DFT results

- baddeleyite-type hafnia, (Ba_Hf–Ba_Hf) defect complex, 0 charge state, on the oxygen site with 3 hafnium neighbors between 2.04 and 2.14 Å: r²SCAN 2-atom average of the O net atomic charge (Bader) at 2.1 Å from the defect center -0.75 e, 2-atom average of the O net atomic charge (Bader) at 2.7 Å from the defect center -1.29 e, 2-atom average of the O net atomic charge (Bader) at 3.3 Å from the defect center -0.69 e, 2-atom average of the Hf net atomic charge (Bader) at 3.7 Å from the defect center 2.59 e, 2-atom average of the O net atomic charge (Bader) at 3.7 Å from the defect center -1.33 e, 2-atom average of the Hf net atomic charge (Bader) at 4.0 Å from the defect center 2.65 e
- beta-gallium(III) oxide, (Mg_Ga–Al_Ga) defect complex, charge -1, on the Ga site with 6 O at 1.94 to 2.08 Å, atom: O with 1 Ga at 1.81 Å, 1 Al at 1.83 Å and 1 Mg at 2.03 Å, 1.8 Å from the defect: r²SCAN ground-state partial charge on oxygen from Bader analysis -1.46 e, change in O Bader charge relative to the perfect crystal -0.16 e